Calculations on the initial uptake of tetrakis(dimethylamido)hafnium with no inhibitor on bare NiSi(010), in the setting Pnma, whose b is the shortest axis versus amorphous HfO2 with 6.7 OH per nm² (under 10 Pa of precursor) with transition-state theory on r²SCAN+rVV10 (no better than guessing on published processes) (remark: this method missed its lab check on sticking probabilities; first steps on ideal surfaces, not a film's selectivity; one patch of a glass that a learned potential made; the slab has a lower form; this approach missed its lab check on selectivity; uptake on NiSi(010) may be too high) yield a decades of uptake selectivity, NiSi(010) over HfO2, at 150 °C of 0.0, a decades of uptake selectivity, NiSi(010) over HfO2, at 250 °C of 0.0 and a decades of uptake selectivity, NiSi(010) over HfO2, at 350 °C of 0.0.